Computed values

With HSE06 on r2SCAN geometries, we obtain for an O atom (bonded to 3 In and 1 Zn; 3.04 Å from the defect) at an O vacancy holding one H (charge +1; as H on metal; the missing O was bonded to 1 In, 1 Ga and 1 Zn; nearest metals Ga at 1.8 Å, Zn at 2.1 Å, In at 2.4 Å, Zn at 3.0 Å and Ga at 3.5 Å) in amorphous InGaZnO4 (remark: such values missed their lab check; a learned potential made the glass; includes a lasting rearrangement of the glass) a C_Q(¹⁷O) of -3.53 MHz.